First-principles data

crystal	case	method	result
gaseous IrCp(CO)(SMe2)⁺	doublet, cation of: carbonyl(cyclopentadienyl)(dimethyl sulfide)iridium	ωB97X-D3(BJ)	Hirshfeld charge on Ir 0.14 e; total Hirshfeld charge of the cyclopentadienyl group 0.34 e; q_Hirshfeld(CO) 0.08 e; Hirshfeld charge on the dimethyl sulfide ligand 0.44 e; spin population (Hirshfeld) of the iridium atom 0.55; Hirshfeld ρ_spin(Cp) 0.27
gaseous IrHCl	name: chlorohydridoiridium	ωB97X-D3(BJ)	Hirshfeld charge on Ir 0.22 e; Hirshfeld charge on H -0.02 e; Hirshfeld charge on Cl -0.20 e; spin population (Hirshfeld) of the iridium atom 1.00; spin population (Hirshfeld) of the hydrogen atom 0.00; spin population (Hirshfeld) of the chlorine atom 0.00
gaseous IrCp(C2H4)2⁺	doublet, cation of: (cyclopentadienyl)bis(ethylene)iridium	ωB97X-D3(BJ)	Hirshfeld charge on Ir 0.30 e; total Hirshfeld charge of the cyclopentadienyl group 0.39 e; least positive Hirshfeld charge on one ethylene ligand 0.14 e; most positive Hirshfeld charge on one ethylene ligand 0.17 e; spin population (Hirshfeld) of the iridium atom 0.53; Hirshfeld ρ_spin(Cp) 0.23
gaseous Ir(MeCp)(C4H6)⁺	doublet, cation of: (butadiene)(methylcyclopentadienyl)iridium	ωB97X-D3(BJ)	Hirshfeld charge on Ir 0.29 e; Hirshfeld partial charge of the methylcyclopentadienyl (MeCp) ligand 0.41 e; Hirshfeld charge on the butadiene ligand 0.30 e; spin population (Hirshfeld) of the iridium atom 0.52; spin population on the MeCp fragment from Hirshfeld analysis 0.21; Hirshfeld spin population on the butadiene ligand 0.27
gaseous IrOCl⁺	doublet, cation of: chlorooxoiridium	ωB97X-D3(BJ)	Hirshfeld charge on Ir 0.80 e; Hirshfeld charge on O 0.02 e; Hirshfeld charge on Cl 0.18 e; spin population (Hirshfeld) of the iridium atom 0.81; spin population (Hirshfeld) of the oxygen atom 0.24; spin population (Hirshfeld) of the chlorine atom -0.05
gaseous Ir(acac)(C4H6)	name: (acetylacetonato)(butadiene)iridium	ωB97X-D3(BJ)	Hirshfeld charge on Ir 0.18 e; Hirshfeld charge on the acac ligand -0.14 e; Hirshfeld charge on the butadiene ligand -0.03 e
gaseous IrCl(NH2)⁺	triplet, cation of: amidochloroiridium	ωB97X-D3(BJ)	Hirshfeld charge on Ir 0.63 e; Hirshfeld charge on Cl 0.11 e; Hirshfeld group charge q(NH2) of the amido ligand 0.27 e; spin population (Hirshfeld) of the iridium atom 1.52; spin population (Hirshfeld) of the chlorine atom 0.28; Hirshfeld ρ_spin(NH2) 0.20
gaseous Ir(C5Me5)(C2H4)2	name: bis(ethylene)(pentamethylcyclopentadienyl)iridium	ωB97X-D3(BJ)	Hirshfeld charge on Ir 0.20 e; Hirshfeld charge on the pentamethylcyclopentadienyl ligand 0.08 e; Hirshfeld charge on each ethylene ligand -0.14 e
gaseous IrI4⁺	singlet, cation of: iridium tetraiodide	ωB97X-D3(BJ)	Hirshfeld charge on Ir 0.15 e; Hirshfeld charge q(I) per atom 0.21 e
gaseous IrHCl⁻	triplet, anion of: chlorohydridoiridium	ωB97X-D3(BJ)	Hirshfeld charge on Ir -0.34 e; Hirshfeld charge on H -0.19 e; Hirshfeld charge on Cl -0.47 e; spin population (Hirshfeld) of the iridium atom 1.91; spin population (Hirshfeld) of the hydrogen atom 0.01; spin population (Hirshfeld) of the chlorine atom 0.07
gaseous IrCp(CO)(PMe3)	name: carbonyl(cyclopentadienyl)(trimethylphosphine)iridium	ωB97X-D3(BJ)	Hirshfeld charge on Ir -0.06 e; total Hirshfeld charge of the cyclopentadienyl group -0.05 e; q_Hirshfeld(CO) -0.14 e; Hirshfeld charge on the trimethylphosphine ligand 0.25 e
gaseous IrO2F2⁺	singlet, cation of: difluorodioxoiridium	ωB97X-D3(BJ)	Hirshfeld charge on Ir 1.11 e; Hirshfeld charge q(O) per atom 0.00 e; Hirshfeld charge q(F) per atom -0.06 e
gaseous Ir(thd)(CO)2⁺	doublet, cation of: dicarbonyl(2,2,6,6-tetramethyl-3,5-heptanedionato)iridium	ωB97X-D3(BJ)	Hirshfeld charge on Ir 0.47 e; Hirshfeld charge on the 2,2,6,6-tetramethyl-3,5-heptanedionato ligand 0.15 e; Hirshfeld group charge per coordinated carbonyl 0.19 e; spin population (Hirshfeld) of the iridium atom 0.97; Hirshfeld spin population on the 2,2,6,6-tetramethyl-3,5-heptanedionato ligand 0.02; Hirshfeld α − β electron population per carbonyl ligand 0.00
gaseous Ir(MeCp)⁻	quartet, anion of: (methylcyclopentadienyl)iridium	ωB97X-D3(BJ)	Hirshfeld charge on Ir -0.45 e; Hirshfeld partial charge of the methylcyclopentadienyl (MeCp) ligand -0.55 e; spin population (Hirshfeld) of the iridium atom 2.54; spin population on the MeCp fragment from Hirshfeld analysis 0.46
gaseous Ir(CO)2⁻	singlet, anion of: dicarbonyliridium	ωB97X-D3(BJ)	Hirshfeld charge on Ir -0.33 e; Hirshfeld group charge per coordinated carbonyl -0.34 e
gaseous IrBr4⁺	singlet, cation of: iridium tetrabromide	ωB97X-D3(BJ)	Hirshfeld charge on Ir 0.35 e; Hirshfeld charge q(Br) per atom 0.16 e
gaseous Ir(CO)3	name: tricarbonyliridium	ωB97X-D3(BJ)	Hirshfeld charge on Ir -0.03 e; lowest Hirshfeld charge on any carbonyl ligand 0.00 e; most positive stockholder (Hirshfeld) charge on a single carbon monoxide ligand 0.02 e; spin population (Hirshfeld) of the iridium atom 0.59; min. Hirshfeld spin pop., single carbonyl ligand 0.05; maximum Hirshfeld spin on an individual carbonyl ligand 0.18